With HSE06, we obtain for monoclinic Mg₂ZnAl₂ in P2/m, no. 10 (remark: without LO-TO splitting) a highest-frequency Γ mode without LO–TO splitting of 343 cm-1.
With GW (G₀W₀@PBEsol), we obtain for monoclinic Mg₃ZnSe₃Te in Pm, no. 6 a calculated lowest direct bandgap of 3.059 eV.
With r2SCAN, we obtain for monoclinic BiAs₃Se₆ in P2₁/m, no. 11 (biaxially strained by +1.5% in the (001) plane) a directionally averaged hole effective mass (harmonic mean) of 0.682 mₑ, a strain energy of 2.030 meV atom⁻¹ and a mean in-plane stress σ_∥ (positive = tensile) of 0.820 GPa.
Calculations on monoclinic Si₂GeC₃ in Cm, no. 8 (biaxially strained by +1.6% in the (100) plane) with HSE06 yield a calculated lowest direct bandgap of 2.603 eV.
Calculations on W2RuCo in P4/mmm with PBEsol yield a frequency of the lowest Γ-point optical mode (negative values denote imaginary frequencies) of 96.87 cm-1.
Calculations on orthorhombic TiO₂ (titanium(IV) oxide) in Cmc2₁, no. 36 with HSE06 yield a calculated band gap E_g of 5.0 eV. Experimentally, TiO2 (phase not stated) has a band gap of 3.03 eV (300 K).
Calculations on monoclinic Nb₂MoSe₆ in C2/m, no. 12 with rev-vdW-DF2 (remark: doubtful) yield an average DOS within approximately ±0.2 eV of the Fermi level of 0.324 states/eV per atom.
With PBEsol, we obtain for tetragonal SrCaSn₂O₆ in P4/mmm, no. 123 a V/N of 13 A^3/atom.